{"compound": "AgCuIn2Te2Se2", "space_group": "C2", "system": "(110)-oriented surface, Cu-terminated, with Se beneath, from the bulk band edges", "method": "r²SCAN+rVV10", "CBM depth below vacuum [eV]": 4.98}
{"compound": "Mg3HgTe4", "space_group": "P-43m", "system": "(210) surface, ending in half a plane of Mg over half a plane of Te, Mg (out of MgHg) and 2 Te, from the bulk band edges", "method": "r²SCAN+rVV10", "CBM depth below vacuum [eV]": 4.62}
{"compound": "Sr2Ta2O7 (strontium pyrotantalate)", "space_group": "Cmcm", "system": "(110)-oriented surface, terminated by half a plane of O, with Ta, 2 O, Ta, 2 O and Sr beneath, from the bulk band edges", "method": "DFT (r2SCAN)", "CBM depth below vacuum [eV]": 2.63}
{"compound": "Ge5Si11", "space_group": "Cm", "system": "(100)-oriented surface, Ge2Si2-terminated, with GeSi3 and GeSi3 beneath, from the bulk band edges", "method": "hybrid DFT (HSE06)", "CBM depth below vacuum [eV]": 4.02}